V3TaSiTe4 (Ama2) by DFT (PBEsol) => calculated bandgap 0.00 eV
Zn5MgO6 (P31m) by HSE06 hybrid DFT => calculated bandgap 2.94 eV